First-principles data

Compound, System, Method, Remark, ¹⁷O quadrupole coupling constant (C_Q) [MHz]
amorphous 5:1:6 indium-gallium-zinc oxide, "O atom (bonded to 4 In; 2.67 Å from the defect) at an O vacancy holding two H (charge +2; as one H on metal and a hydroxyl; the missing O was bonded to 3 In; nearest metals In at 2.0 Å, In at 2.3 Å, In at 2.6 Å, In at 2.9 Å and In at 3.3 Å)", LAK on r2SCAN geometries, such values missed their lab check; a learned potential made the glass, 2.36
amorphous 3:1:2 indium-gallium-zinc oxide, "O atom (bonded to 1 Ga and 3 Zn at 1.83 to 2.11 Å), defect-free, quenched sample 7", HSE06 on r2SCAN geometries, such values missed their lab check; a learned potential made the glass, 1.86
amorphous InGaZnO4 of low density (4.75 g/cm³), "O atom (bonded to 1 In, 1 Ga and 1 Zn; 3.93 Å from the defect) at interstitial H (charge +1; as a hydroxyl; nearest metals Ga at 2.2 Å, Zn at 2.3 Å, Zn at 2.4 Å, In at 3.1 Å and Ga at 3.1 Å)", LAK on r2SCAN geometries, such values missed their lab check; a learned potential made the glass; includes a lasting rearrangement of the glass, 4.02
amorphous 2:1:2 indium-gallium-zinc oxide, "O atom (bonded to 3 In; 2.99 Å from the defect) at interstitial H (charge -1; as H on metal; nearest metals Zn at 1.7 Å, In at 1.8 Å, In at 2.4 Å, In at 3.1 Å and Zn at 3.6 Å)", LAK on r2SCAN geometries, such values missed their lab check; a learned potential made the glass; usually not the lowest form at this charge, 4.87